First-principles data

crystal  case  method  remark  E$_{mix}$ (reference: TiSSe and TiSTe sheets of the same type) [meV atom⁻¹]
S$_2$SeTeTi$_2$  nanosheet  DFT-PBEsol  doubtful: the cell and its end members may not have kept one structure  -9.944